Formula, Symmetry, System, Theory, Average volume per atom [Å^3/atom]
monoclinic Zr2TiGeO8, "Cm, #8", under 10 GPa, r²SCAN, 12.5
tetragonal Pb2AlNbO6, "P4/mmm, #123", -, AM05, 12.2
monoclinic indium monoselenide, "C2/m, #12", -, PBE+D3(BJ), 25.9
monoclinic HgZn3S3Te, "Cm, #8", -, r²SCAN, 23.1
TaP, P63/mmc, at 5 GPa, GGA-PBE, 15.5
monoclinic Ta6MnCoC8, "C2/m, #12", +2% isotropic strain within the (100) plane, GGA-PBEsol, 10.3
trigonal Lu2ScTl9, "P-3m1, #164", -, GGA-PBE, 26.5
orthorhombic Pb3CdSn2Te6, "Amm2, #38", -2% isotropic strain within the (100) plane, MACE-MPA-0 (machine-learned potential), 32.5